DFT results

crystal & case & functional & remark & net Mo growth per cycle (100 °C) [atoms/nm²] & net Mo growth per cycle (200 °C) [atoms/nm²] \\
\hline
Mo(acac)3/H$_{2}$O thermal ALD process for Mo on Mo(110) & doses: 10 Pa for 2 s then 100 Pa for 10 s, with 5 s purges, acac: acetylacetonate & a mean-field microkinetic model on optB88-vdW//rev-vdW-DF2 (worse than guessing on published processes) & this model missed its lab check; the precursor already loosens a ligand as it lands; the model has no sink for the precursor's carbon, so any that stays limits growth; saturation is unsure, as dense layers rebuild the surface; no growth of Mo, with solid MoO2 favoured; that may be false, as this functional puts deposition too far uphill & 0.00 & 0.00 \\